DFT results

| formula | system | method | remark | Eth (thermochemical, 0 K) [eV] |
|---|---|---|---|---|
| gas-phase dissociative ionization e⁻ + NMe2Pr → nPr + NMe2⁺ + 2 e⁻ | parent molecule: N,N-dimethylpropylamine | B2GP-PLYP-D3(BJ)//ωB97X-D3(BJ) | this method's mean absolute error is over its lab check's limit; a ground state's spin is unsure; the ion is taken intact, though it has a lower isomer | 12.01 |
| gas-phase DEA reaction PtF₄ + e⁻ → PtF₃⁻ + F | - | r2SCAN-D4//ωB97X-D3(BJ) | not checked against measurements | 0.11 |
| polar dissociation of an isolated SiCl(NH₃) molecule to SiCl⁻ and NH₃⁺ by electron impact | - | CCSD(T)//ωB97X-D3(BJ) | not checked against measurements | 9.73 |
| gas-phase dissociative ionization e⁻ + AlMe3(PMe3) → AlMe3 + PMe3⁺ + 2 e⁻ | - | PBE0-D3(BJ)//ωB97X-D3(BJ) | not checked against measurements | 8.59 |
| electron-impact ion-pair formation from gas-phase CH₂ClI giving CH₂Cl⁺ and I⁻ | - | PBE0-D3(BJ)//ωB97X-D3(BJ) | not checked against measurements | 7.95 |
| gas-phase ion-pair formation e⁻ + Mo(CO)2(CNMe) → Mo(CO)2⁺ + CNMe⁻ (as loosely held pieces) + e⁻ | CNMe: methyl isocyanide | ωB97M-V//ωB97X-D3(BJ) | not checked against measurements; unsure, as CCSD(T) disagrees | 9.16 |
| gas-phase dissociative electron attachment e⁻ + SeH(NHMe) → Se(NHMe)⁻ + H | - | CCSD(T)//ωB97X-D3(BJ) | not checked against measurements | 1.37 |
| dissociative electron capture by gaseous IrF(NH₂) to form the IrF⁻ anion and neutral NH₂ | - | PBE0-D3(BJ)//ωB97X-D3(BJ) | not checked against measurements; a ground state's spin is unsure | 2.00 |
| the gas-phase dissociative ionization e⁻ + ZnMe(Me-amd) → ZnMe⁺ + Me-amd + 2 e⁻ | Me-amd: N,N'-dimethylacetamidinato | r2SCAN-D4//ωB97X-D3(BJ) | not checked against measurements | 10.90 |
| gas-phase DEA reaction IrClBr₃ + e⁻ → IrClBr₂⁻ + Br | - | B2GP-PLYP-D3(BJ)//ωB97X-D3(BJ) | not checked against measurements; a ground state's spin is unsure | -1.36 |
| the gas-phase ion-pair formation e⁻ + InCl(AsH3) → In(AsH3)⁺ + Cl⁻ + e⁻ | - | CCSD(T)//ωB97X-D3(BJ) | not checked against measurements | 6.18 |
| the gas-phase dissociative electron attachment e⁻ + SeHEt → SeH⁻ + C2H5 | - | B2GP-PLYP-D3(BJ)//ωB97X-D3(BJ) | not checked against measurements | 0.49 |
| dissociative electron capture by gaseous Ga(SiH₃)₂ to form the Ga(SiH₃)⁻ anion and neutral SiH₃ | - | r2SCAN-D4//ωB97X-D3(BJ) | not checked against measurements | 0.75 |
| process SiF₃(OAc)(g) + e⁻ → SiF₃(g) + OAc⁺(g, rearranged) + 2e⁻ | - | ωB97M-V//ωB97X-D3(BJ) | not checked against measurements | 13.09 |
| the gas-phase dissociative ionization e⁻ + Co(acac)2 → Co(acac)⁺ + acac + 2 e⁻ | acac: acetylacetonato | B2GP-PLYP-D3(BJ)//ωB97X-D3(BJ) | not checked against measurements | 11.29 |
| the gas-phase dissociative electron attachment e⁻ + Hf(NMe2)3(OEt) → Hf(NMe2)3 + OEt⁻ | - | B2GP-PLYP-D3(BJ)//ωB97X-D3(BJ) | not checked against measurements | 3.76 |
| reaction InH(OH)₂(g) + e⁻ → In(OH)₂⁺(g) + H(g) + 2e⁻ | - | CCSD(T)//ωB97X-D3(BJ) | not checked against measurements | 10.64 |
| the gas-phase dissociative ionization e⁻ + Se(OH) → Se⁺ + OH + 2 e⁻ | - | B2GP-PLYP-D3(BJ)//ωB97X-D3(BJ) | not checked against measurements | 12.39 |
| electron-impact ion-pair formation from gas-phase GeBr₂I giving GeBr₂⁺ and I⁻ | - | CCSD(T)//ωB97X-D3(BJ) | not checked against measurements | 7.53 |
| dissociative attachment process e + HfF₂ → F⁻ + HfF in the gas phase | - | ωB97M-V//ωB97X-D3(BJ) | not checked against measurements; the spin-orbit correction may lower a closed shell slightly too much | 3.37 |
| reaction CuCl(CO)(g) + e⁻ → Cu(CO)⁺(g) + Cl(g) + 2e⁻ | - | ωB97M-V//ωB97X-D3(BJ) | not checked against measurements | 11.50 |
| gas-phase dissociative ionization e⁻ + IrCp(CO)(PMe3) → IrCp(CO)⁺ + PMe3 + 2 e⁻ | - | PBE0-D3(BJ)//ωB97X-D3(BJ) | not checked against measurements | 10.13 |
| electron-induced loss of a singly charged hydrogen cation from gas-phase AsHF₂ leaving neutral AsF₂ and 2 free electrons | - | PBE0-D3(BJ)//ωB97X-D3(BJ) | not checked against measurements | 16.38 |
| the gas-phase dissociative electron attachment e⁻ + Al(vinyl)Cl → Al(vinyl) + Cl⁻ | - | CCSD(T)//ωB97X-D3(BJ) | not checked against measurements | -0.01 |